First-principles data

pristine (100) surface of TiN, tetrakis(dimethylamido)zirconium adsorbed on a full inhibitor layer of butanethiol (bound by BuSH → C4H9S* + ½ H2; 5.6 per nm²), slab cell with a surface area of 1.78 nm² / r2SCAN+rVV10 (remark: the reference layer relaxed to a lower form) / smallest adsorbate–inhibitor H–H separation: 2.24 Å / height of the precursor's Zr relative to the undisturbed layer's topmost non-H atom: 4.1 Å / net molecular charge in the adsorbed state (Bader partitioning): 0.01 e
gaseous BF3(NCMe), name: (acetonitrile)trifluoroboron / binary-encounter-Bethe (BEB) theory on Hartree-Fock orbitals with an ωB97M-V threshold (remark: not checked against measurements; its ionization threshold is unsure) / total electron-impact ionization cross section at the peak: 9.69 Å² / electron ionization (EI) cross-section peak energy: 102 eV
reaction of adsorbed Mo(NH3)Cl2 to form adsorbed Mo(HCl)(NH2)Cl at the molybdenum/nitrogen-terminated (001) face of beta-phase Mo2N / optB88-vdW//rev-vdW-DF2 (remark: the same calculation in rev-vdW-DF2 missed its lab check) / forward barrier E_a,fwd, referenced to the adsorbed reactant: 1.72 eV
attack of OH⁻ in water that breaks the Si-Si bond of Si(OSiH3)3-SiH3 (a model cluster for native-oxide-covered silicon), extra explicit waters: 3, etchant: 1 M, mechanism: associative / ωB97M-V/C-PCM//B3LYP-D4 (remark: this method missed its lab check; in ωB97M-V/SMD it lies below a neighboring minimum, so is no barrier from that side) / free energy of the H-transfer transition state TS3 relative to the isolated reactants at 25 °C: -22.7 kJ/mol
formation of the [WO2(C6H4O2)(OH)(H2O)]⁻ anion by H⁺ release from aqueous [WO(C6H4O2)(OH)2(H2O)], ligand, in any protonation state: catecholate / ωB97M-V/C-PCM//B3LYP-D4 with no outer waters and a literature proton hydration energy (remark: the same calculation in ωB97M-V/SMD missed its lab check) / pKa value at 25 °C: -1.7
YNi4B [P6/mmm] / RPBE (remark: not checked against measurements) / total Fermi surface area, summed over both spins: 18.2 Å⁻² / average carrier speed at the Fermi level: 4.00 ×10⁵ m/s / density of states at the Fermi level: 0.396 states/(eV atom)
ZnO (zinc oxide) [P63mc], mercury on a zinc site at an I2-type (0001) stacking fault, defect charge of 0 / r2SCAN / Bader charge of Hg at the site nearest the fault plane: 0.91 e / nearest-neighbor distance of Hg on the site nearest the fault plane: 2.22 Å / QTAIM charge of Hg at a site remote from the fault: 0.92 e / shortest bond length of Hg in the bulk-like region away from the fault: 2.227 Å / relaxation volume at a bulk-like site far from the fault plane: 9.4 Å^3
the gas-phase protolysis NbF5 + HN(CH3)2 → Nb(N(CH3)2)F4 + HF / r2SCAN-D4//ωB97X-D3(BJ) (remark: the same calculation in ωB97M-V missed its lab check on activation energies; the saddle lies below the separated products) / activation enthalpy ΔH‡ at 298 K for the singlet pathway from isolated reactants: 36.7 kJ/mol
gas-phase dissociative electron attachment e⁻ + AsCl2(NEt2) → AsCl2⁻ + NEt2 / ωB97M-V//ωB97X-D3(BJ) (remark: not checked against measurements; a ground state's spin is unsure) / minimum energy thermochemically required for the reaction at 0 K: 0.75 eV
wurtzite AlN alloyed with Lu at 16.7% of the cation sites, (0001)-oriented film at +1% epitaxial strain, biaxial, one Al40Lu8N48 special quasirandom structure, uniform switching through the hexagonal layered (h-BN-type) phase / r2SCAN+rVV10 (remark: this method missed its lab check; real films switch at far lower fields) / intrinsic E_c from the steepest slope of the path (forward): 28.4 MV/cm / E_c (intrinsic, max. path slope, backward): 28.4 MV/cm
SiBrI2 adsorbed on the Si-terminated C54 TiSi2(111) surface / optB88-vdW//rev-vdW-DF2 (remark: the same calculation in rev-vdW-DF2 missed its lab check) / formation energy relative to HBr(g), SiH4(g), HI(g) and H2(g): -3.49 eV
gaseous GaF3(thf)⁻, doublet, in loosely held pieces, anion of: trifluoro(tetrahydrofuran)gallium / ωB97X-D3(BJ) / zero-point energy: 3.384 eV
beta-gallium oxide [C2/m], complex formed by a Ga vacancy and Sn substituting for Ga, charge -2, on the Ga site with 4 O at 1.84 to 1.87 Å, atom: Sn with 6 O at 2.01 to 2.06 Å, part of the defect / r2SCAN ΔSCF (remark: such values missed their lab check, which had only other elements) / Sn 3d core-level shift with respect to Sn_Ga in the +1 charge state: -1.69 eV / initial-state Sn 3d binding-energy shift with respect to the Sn_Ga defect with charge +1: -1.72 eV / final-state contribution to the Sn 3d core-level shift relative to Sn on the Ga site in charge state +1: 0.03 eV
CHC(O)CCO* → CHC(C)O* + CO* on Ir(211) / rev-vdW-DF2 (remark: this method missed its lab check) / forward barrier E_a,fwd, referenced to the adsorbed reactant: 0.51 eV
Si(001)-2×1 with all other surface sites capped by H, loss peak (mostly the Ge-H stretch of GeH2 bonded to two Si) in the infrared difference spectrum (after less before, reacting groups only, field normal to the surface, 20 cm-1 line width) of the step Cl* + H* → HCl(g) (with one atom from each of two neighbouring top atoms that aren't dimerised (SiH-Cl and GeH-H); each site atom also has an outer H), A_cell = 2.4 nm² / r2SCAN+rVV10 (remark: not checked against measurements; this method's intensities are noisy on Si and Ge, and weak ones by twofold or more; the product may have lower forms) / per-cell reduction in infrared intensity I_IR, from peak height as a single-line equivalent: 1.7 km/mol
rutile SnO2 [P42/mnm], N on O's site next to interstitial H, charge 0, atom: N with 1 H at 1.03 Å, 3 Sn at 2.10 to 2.12 Å and 1 O at 2.69 Å, part of the defect / PBEsol ΔSCF on r2SCAN geometries (remark: such values missed their lab check) / N 1s core-level shift with respect to N_O in the -1 charge state: 2.04 eV